At the PET-OMat-S (machine-learned potential) level, Al$_2$Co$_8$NbW (No. 156) shows an elastic stiffness constant C$_{44}$ of 35.05 GPa.

According to PET-OMat-S (machine-learned potential), Co$_3$PtSi$_8$ (No. 12) has a ΔE$_f$ of -0.45 eV atom⁻¹.

At the PBEsol level, IrPdSi$_2$ (No. 25) (remark: without LO-TO splitting) shows a highest-frequency Γ mode without LO–TO splitting of 372 1/cm.

At the SevenNet-0 (machine-learned potential) level, CHfNTi (No. 119) shows a B$_0$ of 267 GPa.

According to PBE, AlBa$_2$O$_6$Ta (No. 225) has an electron band mass of 0.90 m₀.

According to PBE, HgS$_4$Zn$_3$ (No. 156) (-0.75% (0001) biaxial strain) has a cell length a of 3.899 Å, a c of 13.08 Å, a crystal density of 5.062 g/cm^3, an average nearest-neighbor distance of 2.378 Å, a shortest S–neighbor distance in the first coordination shell of 2.344 Å and a largest S–ligand distance in the first coordination shell of 2.540 Å.

According to r2SCAN, CoO$_6$Pb$_3$Rh (No. 15) has a maximum spin magnetic moment on a single atom of 2.710 Bohr magnetons.

According to PBEsol, Pd2Pt3 (R-3m) (on the lattice of Pd2Ni3) has a theoretical E$_{gap}$ of 0.00 eV.

According to PBEsol, InN (F-43m) (+3% uniaxial strain along [110]) has a strain-induced change in total energy of 5.824 meV atom⁻¹ and an applied uniaxial stress (σ > 0 for tension) of 4.065 GPa.

At the PBE level, Ba3SrNb2O9 (P63/mmc) (at 6 GPa) (remark: doubtful) shows an electron band mass of 1.37 m₀.

According to r2SCAN, rocksalt OZr (No. 225) (remark: doubtful) has an electronic density of states near the Fermi level (within about 0.2 eV) of 0.419 states/eV per atom.

At the PBEsol level, marcasite-type FeSe$_2$ (No. 58) shows a hole conductivity effective mass (directional harmonic mean) of 0.645 m₀.

According to PBEsol, Ga$_2$PSb (No. 123) (cell parameters taken from In$_2$PSb) has an electronic density of states near the Fermi level (within about 0.2 eV) of 0.669 states/eV per atom and a mean carrier speed at the Fermi energy of 7.155 10⁵ m/s.

At the LDA (VWN) level, AuBiH$_4$ (No. 65) (under 4 GPa) shows an electronic density of states near the Fermi level (within about 0.2 eV) of 0.222 states/eV per atom.

According to PBE+D3(BJ), GaIn$_3$Se$_4$ (No. 8) has a cell length a of 16.62 Å, a b-axis length of 3.965 Å, a c of 6.886 Å, a crystal density of 5.394 g/cm^3, an average nearest-neighbor distance of 2.588 Å and a lattice parameter β (conventional cell) of 97.91 deg.

According to HSE06@PBE, N$_4$Sn$_3$ (No. 159) has a theoretical minimum vertical band gap of 1.455 eV. Measurements on N4Sn3 (γ, spinel, Fd-3m) find a band gap of 1.55 eV.